Calculated properties

Within hybrid DFT (HSE06), BaAgAuGa2 (#44) is found to have an E_form of -0.45 eV per atom.
ordered Mg0.5Hg0.5S (#26) was studied in SOGGA11, where its bulk elastic modulus equals 35 GPa.